Crystal; Symmetry; Method; Remark; Mixing energy relative to In2Au4BiSb and In2Ag4BiSb in the Amm2 structure [meV per atom]
In2Ag2Au2BiSb; Amm2; optB88-vdW; doubtful: it includes the strain energy of another functional's geometry; 3.391